First-principles data

[r²SCAN] amorphous Si69Y31 oxynitride with 18% N (remark: a learned potential made the glass): energy of formation (E_form) = -2.801 eV/atom
[r²SCAN] melt-quenched amorphous Si24.3Mg18.3O38.5N18.9 (remark: a learned potential made the glass): energy of formation (E_form) = -2.261 eV/atom
[r²SCAN] melt-quenched amorphous Al21.4Si17.5O49.5N11.6 (remark: a learned potential made the glass): energy of formation (E_form) = -2.610 eV/atom
[r2SCAN+D3] melt-quenched amorphous Se-Ge (36 at.% Ge, balance Se) (remark: a learned potential made the glass): energy of formation (E_form) = -0.183 eV/atom
[r²SCAN] melt-quenched amorphous Si20.2Ta9.8Al4.9O50.8N14.3 (remark: a learned potential made the glass): energy of formation (E_form) = -2.446 eV/atom
[r2SCAN+D3] melt-quenched amorphous Se-Sb-Te-Ga (17 at.% Sb, 15.2 at.% Te and 7 at.% Ga, balance Se) (remark: a learned potential made the glass): energy of formation (E_form) = -0.131 eV/atom
[r²SCAN] melt-quenched amorphous Si20Y16.5Sc2.7O44.3N16.4 (remark: a learned potential made the glass): energy of formation (E_form) = -2.802 eV/atom
[r²SCAN] amorphous Si60La21Y19 oxide (remark: a learned potential made the glass): energy of formation (E_form) = -3.266 eV/atom
[r²SCAN] melt-quenched amorphous silicon lanthanum magnesium oxide (Si0.39La0.34Mg0.27O1.56) (remark: a learned potential made the glass): energy of formation (E_form) = -3.229 eV/atom
[r²SCAN] melt-quenched amorphous Si14.2Ta12.5Mg8O60.8N4.6 (remark: a learned potential made the glass): energy of formation (E_form) = -2.781 eV/atom
[r²SCAN] melt-quenched amorphous Si30Al8.9O36.7N24.4 (remark: a learned potential made the glass): energy of formation (E_form) = -2.104 eV/atom
[r²SCAN] melt-quenched amorphous Si19.9Al10.3Y9.5O41.6N18.7 (remark: a learned potential made the glass): energy of formation (E_form) = -2.560 eV/atom
[r²SCAN] melt-quenched amorphous Si-Mg-O (cation ratio Si:Mg = 85:15) (remark: a learned potential made the glass): energy of formation (E_form) = -2.900 eV/atom
[r²SCAN] melt-quenched amorphous silicon tantalum scandium oxide (Si0.47Ta0.33Sc0.2O2.065) (remark: a learned potential made the glass): energy of formation (E_form) = -3.047 eV/atom
[r2SCAN+D3] melt-quenched amorphous S-As-Si (26 at.% As and 5 at.% Si, balance S) (remark: a learned potential made the glass): energy of formation (E_form) = -0.131 eV/atom
[r²SCAN] melt-quenched amorphous silicon scandium aluminum yttrium oxide (Si0.39Sc0.29Al0.26Y0.06O1.695) (remark: a learned potential made the glass): energy of formation (E_form) = -3.239 eV/atom
[r²SCAN] amorphous Si65Y35 oxide (remark: a learned potential made the glass): energy of formation (E_form) = -3.203 eV/atom
[r²SCAN] melt-quenched amorphous La18Si16.1Sr3.1Y2O51.7N9.1 (remark: a learned potential made the glass): energy of formation (E_form) = -3.081 eV/atom
[r2SCAN+D3] melt-quenched amorphous Te-As-Ge (36 at.% As and 12 at.% Ge, balance Te) (remark: a learned potential made the glass): energy of formation (E_form) = 0.098 eV/atom
[r²SCAN] melt-quenched amorphous Sr26.4Si15.4Al2.2O47N9 (remark: a learned potential made the glass): energy of formation (E_form) = -2.822 eV/atom
[r²SCAN] melt-quenched amorphous Si-Sc-O (cation ratio Si:Sc = 85:15) (remark: a learned potential made the glass): energy of formation (E_form) = -2.991 eV/atom
[r²SCAN] melt-quenched amorphous Si30.2Al8O40.1N21.6 (remark: a learned potential made the glass): energy of formation (E_form) = -2.195 eV/atom
[r2SCAN+D3] melt-quenched amorphous S-Ge-Sb (32 at.% Ge and 20 at.% Sb, balance S) (remark: a learned potential made the glass): energy of formation (E_form) = -0.145 eV/atom
[r2SCAN+D3] melt-quenched amorphous Te-Se-Ge-Si (33.8 at.% Se, 19 at.% Ge and 12 at.% Si, balance Te) (remark: a learned potential made the glass): energy of formation (E_form) = -0.125 eV/atom